Q: What does HISS give for AlFeB2O6 (R-3) (remark: not the ground state)?
A: The elastic constant C33 is 315.8 GPa, the elastic constant C44 is 108.5 GPa, the largest spin moment on one atom is 4.310 μB, the Poisson's ratio (Hill average) is 0.254, the longitudinal speed of sound in a polycrystal is 10.04 km/s and the transverse speed of sound in a polycrystal is 5.765 km/s.

Q: What does DFT (PBEsol) give for VNi2Al3 (P4/mmm)?
A: The elastic constant C33 is 191.5 GPa, the elastic constant C44 is 134.4 GPa, the Drude plasma energy (mean over directions) is 4.200 eV, the Drude plasma energy (in the basal plane) is 4.089 eV, the Drude plasma energy (along c) is 4.415 eV and the resistivity times mean free path, ρλ (mean over directions) is 13.04 10⁻¹⁶ Ω m².

Task: estimate the DFT (PBEsol) result for hexagonal ZnAuHf₄N₂ (P6̄m2).
Answer: elastic constant C33 282.0 GPa, elastic constant C44 68.69 GPa, Poisson's ratio (Hill average) 0.290, longitudinal speed of sound in a polycrystal 4.535 km/s, transverse speed of sound in a polycrystal 2.464 km/s and elastic Debye temperature 329.0 K

Task: estimate the DFT (PBEsol) result for trigonal ScInCs₂S₄ (P3̄m1).
Answer: elastic constant C33 99.27 GPa, elastic constant C44 25.04 GPa, Poisson's ratio (Hill average) 0.273, longitudinal speed of sound in a polycrystal 4.311 km/s, transverse speed of sound in a polycrystal 2.410 km/s and elastic Debye temperature 271.4 K

Q: What does DFT (PBEsol) give for CuNb2Sb3 (P-4m2)?
A: The elastic constant C33 is 247.7 GPa, the elastic constant C44 is 86.66 GPa, the Poisson's ratio (Hill average) is 0.246, the longitudinal speed of sound in a polycrystal is 5.274 km/s, the transverse speed of sound in a polycrystal is 3.059 km/s and the elastic Debye temperature is 376.7 K.

Q: What does HSEsol give for tetragonal Al₃Cu₃NbTa (P4mm)?
A: The elastic constant C33 is 212.4 GPa, the elastic constant C44 is 76.52 GPa, the Poisson's ratio (Hill average) is 0.294, the longitudinal speed of sound in a polycrystal is 5.600 km/s, the transverse speed of sound in a polycrystal is 3.026 km/s and the elastic Debye temperature is 412.9 K.

Task: estimate the DFT (PBEsol) result for tetragonal Al₃Ru₂Cd (P4/mmm).
Answer: elastic constant C33 145.0 GPa, elastic constant C44 77.25 GPa, Poisson's ratio (Hill average) 0.258, longitudinal speed of sound in a polycrystal 5.667 km/s, transverse speed of sound in a polycrystal 3.237 km/s and elastic Debye temperature 436.4 K

Task: estimate the DFT (PBEsol) result for rhombohedral BiAlZnS (R3m).
Answer: elastic constant C33 101.6 GPa, elastic constant C44 21.39 GPa, Poisson's ratio (Hill average) 0.316, longitudinal speed of sound in a polycrystal 3.779 km/s, transverse speed of sound in a polycrystal 1.959 km/s and elastic Debye temperature 221.8 K

Q: What does DFT (r2SCAN) give for trigonal Co₂YCaGe₂ (P3̄m1) (remark: doubtful: it relaxed to a cell whose proportions differ from the given one's by over 8%)?
A: The elastic constant C33 is 83.43 GPa, the elastic constant C44 is 37.31 GPa, the Poisson's ratio (Hill average) is 0.342, the longitudinal speed of sound in a polycrystal is 4.746 km/s, the transverse speed of sound in a polycrystal is 2.327 km/s and the elastic Debye temperature is 291.4 K.

Q: What does DFT (PBEsol) give for Pt4NbV3 (I4/mmm)?
A: The elastic constant C33 is 456.8 GPa, the elastic constant C44 is 175.5 GPa, the Poisson's ratio (Hill average) is 0.260, the longitudinal speed of sound in a polycrystal is 5.608 km/s, the transverse speed of sound in a polycrystal is 3.192 km/s and the elastic Debye temperature is 434.9 K.

Q: What does hybrid DFT (HSE06) give for tetragonal Al₅NbTaTi (P4/mmm)?
A: The elastic constant C33 is 246.0 GPa, the elastic constant C44 is 102.1 GPa and the Poisson's ratio (Hill average) is 0.240.

Q: What does DFT (PBEsol) give for ScZrV2Sb2 (I4mm)?
A: The elastic constant C33 is 220.8 GPa, the elastic constant C44 is 48.43 GPa, the Poisson's ratio (Hill average) is 0.304, the longitudinal speed of sound in a polycrystal is 5.347 km/s, the transverse speed of sound in a polycrystal is 2.840 km/s and the elastic Debye temperature is 354.8 K.

Task: estimate the DFT (PBEsol) result for WPt5 (P-62m).
Answer: elastic constant C33 475.6 GPa, elastic constant C44 51.09 GPa, Poisson's ratio (Hill average) 0.376, longitudinal speed of sound in a polycrystal 4.423 km/s, transverse speed of sound in a polycrystal 1.973 km/s and elastic Debye temperature 268.5 K

Task: estimate the DFT-LDA result for tetragonal PbCdAg₂Te₄ (I4̄2m).
Answer: elastic constant C33 56.12 GPa, elastic constant C44 17.98 GPa, Poisson's ratio (Hill average) 0.379, longitudinal speed of sound in a polycrystal 3.101 km/s, transverse speed of sound in a polycrystal 1.367 km/s and elastic Debye temperature 143.4 K

Task: estimate the hybrid DFT (HSE06) result for trigonal CdScCsCl₆ (P312).
Answer: elastic constant C33 16.01 GPa, elastic constant C44 5.41 GPa, Poisson's ratio (Hill average) 0.326, longitudinal speed of sound in a polycrystal 2.921 km/s, transverse speed of sound in a polycrystal 1.484 km/s and elastic Debye temperature 152.7 K

Task: estimate the DFT (PBEsol) result for tetragonal Tl₂ZnSe₄ (I4̄).
Answer: elastic constant C33 43.48 GPa, elastic constant C44 20.62 GPa, Poisson's ratio (Hill average) 0.275, longitudinal speed of sound in a polycrystal 2.752 km/s, transverse speed of sound in a polycrystal 1.532 km/s and elastic Debye temperature 168.9 K

Q: What does DFT (PBEsol) give for trigonal Ga₂InPd₂Sc (P3̄m1)?
A: The elastic constant C33 is 133.3 GPa, the elastic constant C44 is 23.57 GPa, the Poisson's ratio (Hill average) is 0.370, the longitudinal speed of sound in a polycrystal is 4.238 km/s, the transverse speed of sound in a polycrystal is 1.927 km/s and the elastic Debye temperature is 252.3 K.

Q: What does DFT (PBEsol) give for LiKMoO4 (I-4)?
A: The elastic constant C33 is 29.77 GPa, the elastic constant C44 is 3.48 GPa, the Poisson's ratio (Hill average) is 0.407, the longitudinal speed of sound in a polycrystal is 3.508 km/s, the transverse speed of sound in a polycrystal is 1.389 km/s and the elastic Debye temperature is 176.1 K.

Q: What does DFT (PBEsol) give for trigonal Sn₂Ir₂Al (P3̄m1)?
A: The elastic constant C33 is 238.7 GPa, the elastic constant C44 is 68.89 GPa, the Drude plasma energy (mean over directions) is 4.288 eV, the Drude plasma energy (in the basal plane) is 4.725 eV, the Drude plasma energy (along c) is 3.241 eV and the resistivity times mean free path, ρλ (mean over directions) is 20.25 10⁻¹⁶ Ω m².

Q: What does DFT (PBEsol) give for tetragonal Cd₂SnSiBi₄ (I4̄)?
A: The elastic constant C33 is 49.31 GPa, the elastic constant C44 is 18.39 GPa, the highest zone-centre vibration of the computed cell is 283.8 cm⁻¹, the Poisson's ratio (Hill average) is 0.345, the longitudinal speed of sound in a polycrystal is 2.836 km/s and the transverse speed of sound in a polycrystal is 1.380 km/s.

Task: estimate the DFT (PBEsol) result for hexagonal WSc₂B₆ (P6/mmm).
Answer: elastic constant C33 423.7 GPa, elastic constant C44 256.0 GPa, Poisson's ratio (Hill average) 0.136, longitudinal speed of sound in a polycrystal 9.165 km/s, transverse speed of sound in a polycrystal 5.950 km/s and elastic Debye temperature 929.5 K

Q: What does hybrid DFT (HSE06) give for hexagonal AlAu₂Ca (P6₃/mmc)?
A: The elastic constant C33 is 57.90 GPa, the elastic constant C44 is 35.04 GPa, the Poisson's ratio (Hill average) is 0.257, the longitudinal speed of sound in a polycrystal is 3.431 km/s, the transverse speed of sound in a polycrystal is 1.962 km/s and the elastic Debye temperature is 235.2 K.

Q: What does DFT-LDA give for hexagonal Sc₂N (P6₃mc)?
A: The elastic constant C33 is 201.8 GPa, the elastic constant C44 is 28.87 GPa, the Poisson's ratio (Hill average) is 0.281, the longitudinal speed of sound in a polycrystal is 7.043 km/s, the transverse speed of sound in a polycrystal is 3.887 km/s and the elastic Debye temperature is 520.3 K.

Task: estimate the DFT (PBEsol) result for tetragonal Sn₅Ge₄Si (I4̄).
Answer: elastic constant C33 85.17 GPa, elastic constant C44 40.77 GPa, highest zone-centre vibration of the computed cell 322.4 cm⁻¹, energy of mixing from Ge9Si and Sn9Si in the I-4 structure 31.68 meV/atom, Poisson's ratio (Hill average) 0.250 and Vickers hardness (empirical estimate) 4.912 GPa

Q: What does DFT (PBEsol) give for Cr3MnGa2 (P4mm)?
A: The elastic constant C33 is 296.0 GPa, the elastic constant C44 is 120.6 GPa, the Poisson's ratio (Hill average) is 0.277, the longitudinal speed of sound in a polycrystal is 6.706 km/s, the transverse speed of sound in a polycrystal is 3.723 km/s and the elastic Debye temperature is 541.2 K.

Q: What does DFT-LDA give for tetragonal Ag₂MgGeS₄ (I4̄2m)?
A: The elastic constant C33 is 87.55 GPa, the elastic constant C44 is 22.67 GPa, the Poisson's ratio (Hill average) is 0.394, the longitudinal speed of sound in a polycrystal is 4.641 km/s, the transverse speed of sound in a polycrystal is 1.942 km/s and the elastic Debye temperature is 235.0 K.

Q: What does DFT (PBEsol) give for rhombohedral ZnB₂GeO₆ (R3̄)?
A: The elastic constant C33 is 228.6 GPa, the elastic constant C44 is 53.85 GPa, the Poisson's ratio (Hill average) is 0.294, the longitudinal speed of sound in a polycrystal is 7.726 km/s, the transverse speed of sound in a polycrystal is 4.173 km/s and the elastic Debye temperature is 672.7 K.

Task: estimate the DFT (PBEsol) result for MgZrAu2 (P63/mmc).
Answer: elastic constant C33 283.6 GPa, elastic constant C44 36.79 GPa, Poisson's ratio (Hill average) 0.317, longitudinal speed of sound in a polycrystal 4.215 km/s, transverse speed of sound in a polycrystal 2.182 km/s and elastic Debye temperature 273.0 K

Q: What does DFT (PBEsol) give for hexagonal AlAu₂Ti (P6₃/mmc)?
A: The elastic constant C33 is 260.8 GPa, the elastic constant C44 is 47.60 GPa, the Poisson's ratio (Hill average) is 0.338, the longitudinal speed of sound in a polycrystal is 4.447 km/s, the transverse speed of sound in a polycrystal is 2.200 km/s and the elastic Debye temperature is 286.1 K.

Task: estimate the DFT (PBEsol) result for rhombohedral Al₅Nb (R3̄c).
Answer: elastic constant C33 271.9 GPa, elastic constant C44 99.47 GPa, Poisson's ratio (Hill average) 0.191, longitudinal speed of sound in a polycrystal 7.618 km/s, transverse speed of sound in a polycrystal 4.709 km/s and elastic Debye temperature 612.8 K

Task: estimate the DFT (PBEsol) result for trigonal PdKNaC₂ (P3m1).
Answer: elastic constant C33 314.9 GPa, elastic constant C44 6.11 GPa and Poisson's ratio (Hill average) 0.325

Task: estimate the DFT (PBEsol) result for trigonal Ta₃HfC₂As₂ (P3m1).
Answer: elastic constant C33 388.2 GPa, elastic constant C44 189.9 GPa, Poisson's ratio (Hill average) 0.239, longitudinal speed of sound in a polycrystal 5.622 km/s, transverse speed of sound in a polycrystal 3.293 km/s and elastic Debye temperature 448.5 K